Computed values

Ni$_{3}$Pt$_{2}$ (#2), ($\bar{1}$21) surface plane | r2SCAN | E$_{surf}$ 1.79 J/m²
Ti6ZnSb (Pm-3), (321) surface | PBEsol | E$_{surf}$ 2.00 J/m²
Ir$_{8}$As$_{23}$S (#6), (001) surface plane | r2SCAN (remark: may be polar) | E$_{surf}$ 1.13 J/m²
alpha-manganese molybdate (#12), (110) surface plane | r2SCAN+U+rVV10 | E$_{surf}$ 0.39 J/m²
In$_{31}$NbTe$_{16}$Se$_{32}$ (#8), (001) surface plane | r2SCAN+rVV10 | E$_{surf}$ 0.46 J/m²
CaGaGeH (#156), (01$\bar{1}$1) surface plane | r2SCAN (remark: may be polar) | E$_{surf}$ 0.98 J/m²
Zr$_{2}$Au$_{3}$ (#129), (110) surface plane | PBEsol | E$_{surf}$ 1.45 J/m²
La$_{4}$Rh$_{3}$ (#220), (321) surface plane | r2SCAN | E$_{surf}$ 0.93 J/m²